formula; symmetry; functional; result
La8CoIn2; C2/m; r²SCAN; "number of electrons in occupied 5d states per La atom 2.3; barycentre of the filled part of the La 5d band referenced to the Fermi energy -1.29 eV; number of electrons in occupied 4f states per La atom 0.2; barycentre of the filled part of the La 4f band referenced to the Fermi energy -0.97 eV; number of electrons in occupied 3d states per Co atom 7.8; barycentre of the filled part of the Co 3d band referenced to the Fermi energy -1.82 eV"
Fe3AlGe; R-3m; r²SCAN; "number of electrons in occupied 4p states per Ge atom 2.9; barycentre of the filled part of the Ge 4p band referenced to the Fermi energy -3.72 eV"
C20H20F6O4PS12; P-1; r2SCAN+rVV10; "number of electrons in occupied 2p states per C atom 2.5; barycentre of the filled part of the C 2p band referenced to the Fermi energy -6.65 eV; number of electrons in occupied 1s states per H atom 0.6; barycentre of the filled part of the H 1s band referenced to the Fermi energy -6.79 eV; number of electrons in occupied 3p states per P atom 0.8; barycentre of the filled part of the P 3p band referenced to the Fermi energy -9.47 eV"
Rb2Sn2BiP; P3m1; r2SCAN+rVV10; "number of electrons in occupied 4p states per Rb atom 6.0; barycentre of the filled part of the Rb 4p band referenced to the Fermi energy -12.70 eV; number of electrons in occupied 5s states per Sn atom 1.6; barycentre of the filled part of the Sn 5s band referenced to the Fermi energy -7.03 eV; number of electrons in occupied 5p states per Sn atom 2.5; barycentre of the filled part of the Sn 5p band referenced to the Fermi energy -2.84 eV"